Simulation summary

[rVV10] Sn2TiSiO6 (R3): elastic constant C13 = 14.28 GPa, elastic constant C33 = 28.29 GPa, elastic constant C44 = 15.47 GPa, Poisson's ratio (Hill average) = 0.231
[PBEsol+D3] ZnO2 (zinc oxide) (Pa-3), +0.5% isotropic strain within the (110) plane: energy relative to the unstrained cell = 0.458 meV/atom, mean in-plane stress, positive in tension = 1.534 GPa
[rVV10] Ge3Sc2SeTe5 (R3m): energy of formation = -0.59 eV per atom
[PBEsol] intermetallic MgFePt2 (P4/mmm), +1% isotropic strain within the (001) plane: computed band gap = 0.00 eV
[PBEsol] Ba3SrCaO5 (barium strontium calcium oxide) (Cm): energy of formation = -2.67 eV per atom
[HSE06] La3Y2LuSe3S3 (Cm): density of states within about 0.4 eV of the Fermi level = 0.346 states/eV per atom, energy of mixing from LaYSeS and LaLuSeS in the R3m structure = 0.896 meV/atom
[PBEsol] SrSiAsP (I212121): hole mass (harmonic mean over directions) = 0.308 m_e, shear modulus (Hill average) = 23.57 GPa, Young's modulus (Hill average) = 61.67 GPa, highest zone-centre vibration of the computed cell = 477.2 cm⁻¹, energy of mixing from SrSiAs2 and SrSiP2 in the I-42d structure = 6.136 meV/atom, Poisson's ratio (Hill average) = 0.308
[PET-MAD-S 1.6 (machine-learned potential)] AlB2P3 (P3m1) (remark: without LO-TO splitting): top optical phonon = 753 cm⁻¹